First-principles data

HSE06 gives Cs2AmO2F4 (C2/m, monoclinic) a calculated energy gap of 3.7 eV.
HSE06 predicts that Pb3IrO7 (Cmcm, orthorhombic) has a calculated energy gap of 0.7 eV.
HSE06 predicts that Cs3Cd2Br7 (I4/mmm, tetragonal) has a calculated energy gap of 2.7 eV.
HSE06 gives Rb2PbU3S8 (R3m) a calculated energy gap of 2.2 eV.